Simulation summary

crystal  space group  system  experiment  method  power reflection coefficient at 589 nm [%]  refractive index at 589 nm  Im(ñ) at 589 nm  refractive index at 193 nm  Im(ñ) at 193 nm
RhCo3Ag3Cu  P-4m2  -  -  PBEsol  66.47  2.268  4.046  1.141  1.529
C3 Si1 Ta1 Zr5  P3m1  using the Ti5TaSiC3 cell parameters  -  r²SCAN  49.40  3.248  2.763  1.746  2.291
B2 TiIr  -  -  -  r2SCAN+rVV10  42.43  3.678  1.916  1.067  2.555
C2 Co1 La1  P4/nmm  using the ScCoC2 cell parameters  -  PBEsol  59.53  2.696  3.604  2.147  1.931
Cr2GaC MAX phase  P6_3/mmc  -3% biaxial (0001) strain at constant perpendicular cell length  -  r²SCAN  41.44  3.906  1.616  2.405  3.237
As2 S1 Se2  C2/m  pressure: 0.5 GPa  As2 S1 Se2 (amorphous) at ambient pressure: refractive index = 2.7 (at 1550 nm)  r2SCAN+D4  45.74  4.533  1.675  1.291  2.057
Mn3 Nb1 Ti2  P4/mmm  -0.75% strain applied along the [001] axis  -  PBEsol  62.32  4.748  4.167  0.735  2.651
La1 Pd2 Rh1 Si3 Y2  Amm2  -  -  r²SCAN  47.45  3.479  2.533  1.697  2.160
Cr4 Mo3  C2/m  -  -  BEEF-vdW  66.54  3.937  4.763  0.735  2.824
Bi2 Cu2 O7  C2/m  -  -  PBEsol  36.85  2.446  1.903  1.794  0.941
C4 Hf2 Mo1 Si1  P3m1  -  -  PBEsol  37.15  3.513  1.411  1.909  2.294
Bi2 Ir2 O7  Fd-3m  (111)-plane biaxial strain: -1.5%  -  PBEsol  15.24  2.156  0.463  1.732  1.734